Simulation summary

## gaseous YCl2(NEt2), name: dichloro(diethylamido)yttrium
ωB97M-V//ωB97X-D3(BJ) results
remark: not checked against measurements
vertical ionization potential: 8.09 eV
adiabatic ionization energy: 7.57 eV
vertical electron affinity: 0.09 eV
adiabatic electron affinity including structural rearrangement of the anion: 0.90 eV
vertical detachment energy of the rearranged anion: 1.11 eV

## bare θ-TaN(0001), ending in Ta, surface Ta atom (bonded to 3 N, and to 2 Cl of the adsorbate; level with the adsorbate-free surface's top heavy atom; one of 2 alike) beside reacted MoCl5 (split into Cl2Mo (on Ta) and 3 × Cl (on Ta)), 1.12 nm⁻² coverage
r2SCAN+rVV10 results
remark: the surface is metastable, as it has a lower form; other products may be lower
min. Ta-N bond distance: 2.22 Å
Ta-N bond length (max): 2.25 Å
min. Ta-Cl bond length (Cl in adsorbate): 2.51 Å
largest Ta(surface)–Cl(adsorbate) bond distance: 2.64 Å

## gallium zinc oxide (amorphous, 1 Ga per 5 Zn), O atom (neighbours Ga at 1.82 Å (which has 3 O), Zn at 1.92 Å (4 O), Zn at 1.96 Å (4 O); 3.21 Å from the defect) at an O vacancy holding one H (charge 0; as H on metal; the missing O was bonded to 1 Ga and 2 Zn; nearest metals Zn at 1.6 Å, Ga at 1.9 Å, Zn at 1.9 Å, Zn at 3.1 Å and Zn at 3.5 Å)
r2SCAN results
remark: not checked against measurements; a learned potential made the glass; it may ionize in a larger cell; this form is never the stable one in HSE06
contact hyperfine parameter for O-17: -48.5 MHz
principal value of A(¹⁷O) with the smallest magnitude: -35.3 MHz
¹⁷O HFC tensor principal value of intermediate magnitude: -35.6 MHz
¹⁷O hyperfine principal value (largest in magnitude): -74.7 MHz

## Ge-Ge bond cleavage by F⁻ in the germanium cluster model Ge(GeH3)(OH)F-GeH3 in water, 1 M etchant, 3 more waters treated explicitly, associative channel
ωB97M-V/SMD//B3LYP-D4 results
remark: this method missed its lab check; the change with temperature is unreliable; ωB97M-V's barriers for Ge and SiGe are far above those from measured etch rates
free energy of activation ΔG_act (80 °C, max. rise from reactants or any prior minimum): 131.6 kJ/mol
per-bond log10 TST rate (rate in s⁻¹) for 1 M etchant at T = 80 °C: -6.6

## near-interface Ga dangling bond with three N back-bonds at HfO2/GaN(0001), 0.7 Å into the GaN from interface 1, the Ga face, (0001), of GaN against HfO2, total charge 0, reaction: Ga-H + H2O → Ga-OH + H2
r2SCAN+rVV10 results
remark: one path at one site in one model; not checked against measurements
initial-state energy relative to the isolated neutral passivated site and gas-phase H2O: -0.53 eV
ΔETS relative to a lone neutral passivated DB and H2O gas: 0.75 eV
energy of the final configuration relative to an isolated uncharged passivated centre and one H2O molecule in vacuum: -0.51 eV

## α-quartz GeO2, H interstitial complexed with a Ge monovacancy, in the q = -3 charge state
r2SCAN results
remark: such values missed their lab check; an unsure alignment
initial-state Ge 2p core-level binding energy shift relative to the pristine crystal for an atom 3.4 Å from the defect center (higher value of 2 inequivalent site types at that distance): -1.76 eV
defect-induced change in the 2p binding energy of one germanium atom 4.4 Å from the center of the defect (initial-state model, relative to the perfect crystal): -1.92 eV
defect-induced change in the 2p binding energy of one germanium atom 4.5 Å from the center of the defect (initial-state model, relative to the perfect crystal): -1.94 eV
initial-state O 1s core-level binding-energy shift relative to the perfect crystal, averaged over 2 atoms 4.5 Å from the defect center: -2.01 eV
initial-state O 1s core-level shift (CLS, binding-energy scale) from the perfect lattice for one atom in the shell 4.8 Å from the defect center, ranked 3rd of the shell's 3 site classes by decreasing value: -2.25 eV
initial-state ΔEB(O 1s) w.r.t. perfect crystal (one atom at r = 4.8 Å from defect center, 2nd highest value of 3 site types at this r): -2.18 eV

## Mo2C in No. 60, substitutional Ga impurity at the C site, element-rich limits at μi = μi(pure element) or where a vacancy formation energy reaches zero, other compounds neglected
optB86b-vdW on r2SCAN geometries results
remark: not checked against measurements
dissolution energy of Ga from bulk Ga (Mo-rich): 4.00 eV
dissolution energy of Ga from bulk Ga (C-rich): 4.56 eV

## [Mo(C6H5O7)(H2O)3](aq), octahedral, quartet, ligand bound by 1 alcohol O and 2 carboxyl O, protonated at carboxyl O; ligand, in any protonation state: citrate
ωB97M-V/SMD//B3LYP-D4 with 12 explicit outer waters results
total IAO charge of the explicit outer hydration shell: 0.12 e

## low-cristobalite SiO2(101) carrying 4.9 single (Q³) SiOH groups per 100 Å², reaction O-SiH2(NEt2)* + H2 → O-SiH3* + HNEt2 (co-reactant's ligand exchange; following O-H* + SiH2(NEt2)2 → O-SiH2(NEt2)* + HNEt2; the grafted Si is bonded to one O of the surface), 1.63 nm² supercell
rev-vdW-DF2//r2SCAN+rVV10 results
remark: r2SCAN+rVV10 missed its lab check on barriers; a lower path may exist
E_act (adsorbed reactants → TS): 1.86 eV
transition-state energy relative to the separated reactants: 1.81 eV
reverse activation barrier Ea,r with respect to the adsorbed products: 1.39 eV
maximum rise in energy from any state to a later one on the full reaction and desorption profile: 1.86 eV

## near-interfacial silicon vacancy in a SiO2/Si0.5Ge0.5 heterostructure ((001) orientation, Si0.5Ge0.5 strained in plane to match silicon), 4.9 Å into Si0.5Ge0.5 from interface no. 1, site having 2 Ge and 2 Si atoms as bonding partners
HSE06 results
remark: one site in one model; a nearby site is lower; a lower state of another sort isn't counted; a broken-symmetry spin state; this method missed its lab check
spacing of the (q/q−1) and (q+1/q) charge transition levels, U_eff = ε(q/q−1) − ε(q+1/q), at q = 0: 0.43 eV
spacing of the (q/q−1) and (q+1/q) charge transition levels, U_eff = ε(q/q−1) − ε(q+1/q), at q = -1: 0.39 eV

## diamond (C), substitutional Sn atom complexed with a substitutional B atom, charge 0, C3v symmetry, atom: the defect's B, with 3 C and 1 Sn as neighbours
RPBE at r2SCAN's lattice results
ωE (stiffest axis, all other atoms clamped): 1032 1/cm

## a-La2O3/a-SiO2 interface with a nearby oxygen vacancy, z = 3.1 Å into a-La2O3 (z = 0 at interface 1), bonding neighbors: 4 La
TASK results
remark: one site in one model; the same calculation in HSE06 missed its lab check
Et − Ev (+1/0), a-La2O3: 3.80 eV